Simulation summary

When a Ta atom (bonded to 5 I, and to O of the surface) of intact adsorbed TaI5 on α-cristobalite SiO2(101) with 4.9 single silanols per nm² (coverage 0.61 per nm²) is calculated with r2SCAN+rVV10, the shortest bond length Ta-I is 2.63 Å, the longest bond length Ta-I is 2.80 Å, the bond length Ta-O (to the surface) is 2.30 Å and the height above the adsorbate-free surface's top heavy atom is 2.2 Å.